DFT results

Within SCAN, CaCl2-type VO₂ (remark: doubtful: it includes the strain energy of another functional's geometry) is found to have a ΔEf of -2.67 eV/atom. Measurements on VO2 (α) find a formation enthalpy of -715.5 kJ/mol (298 K).